## amorphous In-Ga-Zn-O (In:Ga:Zn = 2:1:3), O atom (bonded to 1 In and 3 Zn; to 2 In and 2 Zn without the defect; 2.49 Å from the defect) at interstitial H (charge -1; as H on metal; nearest metals Zn at 1.7 Å, In at 1.8 Å, Zn at 2.7 Å, Zn at 2.8 Å and Zn at 3.0 Å)
DFT (r2SCAN) results
remark: such values missed their lab check; a learned potential made the glass; usually not the lowest form at this charge; includes a lasting rearrangement of the glass
quadrupole coupling C_Q of ¹⁷O: -1.89 MHz
field-gradient asymmetry η: 0.80

## elementary step AlH3I* → AlH2I* + H* on the Al/Cu-terminated θ-CuAl2(101) surface
harmonic transition-state theory on r2SCAN+rVV10//rev-vdW-DF2 results
remark: the same calculation in rev-vdW-DF2 missed its lab check on barriers; no saddle was found on the path
log10 of the forward rate constant in s⁻¹ (200 °C): 11.2
log10 of the forward rate constant in s⁻¹ (300 °C): 11.6
log10 of the forward rate constant in s⁻¹ (400 °C): 11.9
log10 of the backward rate constant in s⁻¹ (300 °C, per site at unit coverages): 9.3

## clean (001)-oriented C54 TiSi2 surface, Mo atom (in C6MoO5; bonded to 6 C) of reacted Mo(CO)6 (split into C6MoO5 (on Si and Ti) and O (on Si and Ti)), surface coverage 0.64 nm⁻²
PBEsol ΔSCF on r2SCAN+rVV10 geometries results
remark: its lab check passed, but had no case like this; the thin slab distorts; the surface is metastable, as it has a lower form; its calibration, in a metal, may not carry over; other products may be lower; less sure for a transition metal in a compound
core-level Mo 3d5/2 binding energy (from the Fermi level, calibrated to one measured line): 228.18 eV

## Ti2AlC in P63/mmc, Y migration by the vacancy mechanism, on Al's site, paired with a vacancy of Al
RPBE on r2SCAN geometries results
remark: the same calculation in r2SCAN missed its lab check; diffusion in real samples may be far faster
activation energy of diffusion with equilibrium vacancies (against bulk Al): 3.59 eV

## amorphous Zr2Al2O7 network, one Ar atom, at one cell's bottleneck, in a ring of 4 Al, 1 Zr and 5 O atoms, centred 1.76 Å from the nearest atom of the undisturbed glass, closest contact Ar to O 2.34 Å
rev-vdW-DF2 on r2SCAN+rVV10 geometries results
remark: not checked against measurements; a learned potential made the glass; bonds of the glass change; a lower path may be missing
barrier to permeation (highest point of the easiest path through the glass, relative to the free gas): 5.59 eV
barrier to diffusion (highest point of the easiest path through the glass, relative to the lowest site): 4.24 eV

## layer of Cl atoms on the Al-terminated (110) facet of D0₂₃-type ZrAl3, slab area 1.47 × 10⁻¹⁴ cm² per cell
RPBE//rev-vdW-DF2 results
remark: not checked against measurements; the surface itself rearranges; at best metastable in rev-vdW-DF2; may be far too high, as forms that rebuild the surface were set aside
mean formation energy per adsorbate (11.6 per nm², against Cl2(g)): -1.59 eV

## beta-Si3N4, O–H complex (O_N–H_i), N site in a shell of 3 Si, mean radius 1.74 Å, charge states -2 and -3 with net moments of 0 μB and 1 μB respectively, the -2 state being metastable
HISS results
remark: it has rearranged away from the named sites; one charge is never the lowest (negative U); the pair isn't bound at some charges; such values missed their lab check
vertical photoionization energy (electron release from charge -3): 1.82 eV
vertical emission energy if radiative (hole capture at charge -3): 4.80 eV

## ZrN (100) surface, bare before adsorption, with 28.6 × 10¹⁴ O atoms/cm² adsorbed, reaction H2O(g) → O(surface) + H2(g), periodic surface cell, 0.84 nm² in area
r2SCAN+rVV10 results
remark: not checked against measurements; a rebuilt layer, which a real surface needn't reach; its electronic state is in doubt; the slab may be too thin
mean reaction energy (from zero up to this coverage): -0.89 eV

## a-Al2O3-coated a-In3GaZn2O8, O atom (bonded to 1 Zn at 1.90 Å and 2 In at 1.99 to 2.08 Å; 2.9 Å from the defect's centre; 1.5 Å into the amorphous In3GaZn2O8 from the interface) at an O vacancy with added 2 H (charge +4; 2.3 Å into the amorphous In3GaZn2O8 from the interface) in a stack
r2SCAN ΔSCF on HSE06 geometries results
remark: atoms' shifts narrowly missed their lab check; one small model of the interface; includes a wider rearrangement of the stack; an unsure alignment; the passivant doesn't stay bonded at the defect; the defect has rebonded away from its first site
core-level O 1s binding-energy shift (relative to the mean line inside the amorphous In3GaZn2O8 without the defect): -0.02 eV

## a-InGaO (In:Ga = 1:2), O atom (bonded to 2 In and 2 Ga at 1.93 to 2.32 Å) (the higher in coupling of 2 such), quenched structure 4, no defects
DFT (r2SCAN) results
remark: such values missed their lab check; a learned potential made the glass
quadrupole coupling C_Q of ¹⁷O: 2.45 MHz
field-gradient asymmetry η: 0.68

## aqueous cleavage of the Ti-N bond of Ti(OH)3-NHTi(OH)3 (a cluster model of the oxidised surface of a nitride of Ti) by HF2⁻ with NH4⁺, 3 extra explicit H2O, [preassociated etchant] = 1 M, via initial coordination of the entering group to the metal
PBE0-D3(BJ)/SMD//B3LYP-D4 results
remark: this method missed its lab check; includes the metal's uptake of water; the metal may hold too few waters; forms with a further bridge, which can be much lower, were left out
Gibbs energy of the reactant complex relative to the separated reactants (25 °C): -15.6 kJ/mol
Gibbs energy of the first transition state relative to the separated reactants (Ti-F forms, 25 °C): -0.1 kJ/mol
Gibbs energy of the first intermediate relative to the separated reactants (with the bond whole and a new group other than water on the metal, 25 °C): -52.9 kJ/mol
Gibbs energy of the second transition state relative to the separated reactants (Ti-F forms, 25 °C): -27.6 kJ/mol
Gibbs energy of the second intermediate relative to the separated reactants (with the bond whole and a new group other than water on the metal, 25 °C): -64.8 kJ/mol
Gibbs energy of the product complex relative to the separated reactants (25 °C): -120.3 kJ/mol

## initially bare NbN(100), after replacing 10.3 N per nm² by O, reaction N(surface) + 1/2 O2(g) → O(surface) + 1/2 N2(g), 0.78 nm² cell
rev-vdW-DF2//r2SCAN+rVV10 results
remark: not checked against measurements; a rebuilt layer, which a real surface needn't reach
mean reaction energy (from zero up to this coverage): -1.90 eV

## amorphous InGaZnO4 with one O atom replaced by Cl, original O-site coordination: 1 Ga + 3 In at 1.83, 2.11, 2.18 and 2.27 Å, respectively
HSE06 (relaxed in HSE06) results
remark: a learned potential made the glass; not checked against measurements; one site in one model; a lower form of another sort isn't counted
Fermi level, counted upwards from the conduction band minimum, at which the ion takes two electrons and parts into a neutral O vacancy and a distant ion (charge +1): -0.43 eV

## Si dangling bond back-bonded to three O atoms near the interface of SiO2 on Si0.5Ge0.5(001) strained to Si, 3.6 Å into the amorphous SiO2 from interface 2, total charge 0, reaction: Si-H + H′2 → Si-H′ + HH′
r2SCAN+rVV10 + transition-state theory with a kT/h prefactor results
remark: one path at one site in one model; an end point may not be fully relaxed; the same calculation in HSE06 missed its lab check
log10 of the zero-point-corrected forward rate per second (at 125 °C): -16.5
log10 of the zero-point-corrected forward rate per second (at 400 °C): -4.3

## an O vacancy near the interface of amorphous La2O3 on amorphous HfO2, 3.2 Å into the amorphous HfO2 from interface 1, at a site bonded to 4 Hf
hybrid DFT (HSE06) results
remark: one site in one model; a metastable level; this method missed its lab check
vertical level above valence band of amorphous La2O3 (charge +1 to 0): 4.32 eV
relaxation energy after the vertical transition (charge +1 to 0): 0.97 eV
vertical level above valence band of amorphous La2O3 (charge 0 to +1): 2.26 eV
relaxation energy after the vertical transition (charge 0 to +1): 1.09 eV
mass-weighted displacement ΔQ between the charge states (+1/0): 4.3 amu^½ Å

## Mo(110) with half a monolayer of O adsorbed at three-fold hollows in a (2×1) pattern, intact adsorbed CF2, surface coverage 0.89 nm⁻²
r2SCAN on r2SCAN+rVV10 geometries results
work function with the adsorbate: 5.42 eV

## bare Ru(10-10), ordered monolayer of the thiol C12H26S (R-SH → RS* + ½ H2, R = dodecyl), 4.36 molecules per nm², 1 per cell
optB88-vdW on rev-vdW-DF2 geometries results
remark: this kind of calculation missed its lab check; such changes were mostly too negative; noisy by about 0.05 eV
change in work function on coating: -1.07 eV

## B1 MgO, Pb dopant on a Mg site, charge 0, atom: O with 5 Mg at 1.95 to 2.16 Å and 1 Pb at 2.34 Å, 2.3 Å from the defect
HSE06 ΔSCF on r2SCAN geometries results
remark: such values missed their lab check
core-level O 1s binding-energy shift (relative to the perfect crystal): -0.54 eV

## SiH3SiHSiH3 on the Si-terminated (10-12) surface of TaSi2 precovered with 15.7 F/nm², slab area 1.53 × 10⁻¹⁴ cm² per cell
r2SCAN+rVV10//rev-vdW-DF2 results
remark: the same calculation in rev-vdW-DF2 missed its lab check on clean surfaces; the surface itself rearranges; the layer rearranges into a lower form than its reference; an adsorbate has partly split; an adsorbed state may be short-lived; the search may have missed a lower arrangement of the layer; may include a further rebuilding of the surface
change in adsorption energy from the clean surface (positive if weaker): 1.65 eV

## ZB GaAs, Cu–Sn complex (Cu_Ga–Sn_Ga), charge-state-specific ground-state geometry
DFT (r2SCAN) results
relaxation volume (charge -1, Fermi level at the valence band top): 6.0 Å³
relaxation volume (charge -1, Fermi level at the conduction band bottom): -11.7 Å³
slope of the formation energy with tensile biaxial strain in the (001) plane (charge -1, Fermi level at the valence band top, minimum over orientations): -32 meV/%
slope of the formation energy with tensile biaxial strain in the (001) plane (charge -1, Fermi level at the valence band top, maximum over orientations): -30 meV/%
slope of the formation energy with tensile strain under uniaxial stress along [110] (charge -1, Fermi level at the valence band top, minimum over orientations): -17 meV/%
slope of the formation energy with tensile strain under uniaxial stress along [110] (charge -1, Fermi level at the valence band top, maximum over orientations): -15 meV/%

## BN, struck B lattice atom, h-BN structure, bonded to 3 N, 192-atom cell, 0 K, r2SCAN+rVV10 lattice parameters, PKA direction [-0.54 -0.46 1 0.4] in four-index notation, 43° off-bond, 0.8 Å impact parameter on the B atom 5.0 Å ahead, individual trajectory, recoil energy 32.6 eV
r2SCAN molecular dynamics results
time of the highest potential energy: 53.3 fs
distance of the struck atom from its site (at the highest potential energy): 4.20 Å
closest B-B approach in the cell: 1.27 Å
closest B-N approach in the cell: 1.10 Å
closest N-N approach in the cell: 2.18 Å

## alpha-quartz SiO2, Ga–H complex (Ga_Si–H_i), charge-state-specific ground-state geometry
hybrid DFT (HSE06) results
remark: not checked against measurements
relaxation volume (charge +1, Fermi level at the valence band top): 9.0 Å³
relaxation volume (charge +1, Fermi level at the conduction band bottom): 25.8 Å³

## anatase-phase TiO2/GeO2 superlattice with (100) interfaces, 2 and 2 cation planes in turn, stress-free, space group Pmna
HSE06 on r2SCAN+rVV10 geometries results
remark: not checked against measurements
calculated band gap: 4.4 eV

## H loss from SiH2I2* to give SiHI2* and H* on the Si-terminated (112) facet of tetragonal-phase WSi2 already carrying 5.6 I adatoms per nm², slab area 1.24 × 10⁻¹⁴ cm² per cell
RPBE//rev-vdW-DF2 results
remark: the surface itself rearranges; the layer has a lower arrangement that the search missed; the barrier may be too high, as the path starts above the reactants' lowest state; the layer rearranges into a higher form than its reference, and a lower one may exist; may include a further rebuilding of the surface; a lower path, on which other bonds change too, may exist; the reactant is unbound in this method, so this means little
activation barrier from the adsorbed reactant: 3.52 eV